Calculated properties

compound  symmetry  case  theory  result
AgCu2Sb  #156  uniaxial [11-20] strain of +1.5%  DFT-PBE  average lateral strain -0.794 %
CsCl-type TiRu  -  uniaxial [001] strain of +3%  SevenNet-l3i5 (machine-learned potential)  strain energy 8.785 meV per atom; uniaxial stress (+ tensile, − compressive) 6.342 GPa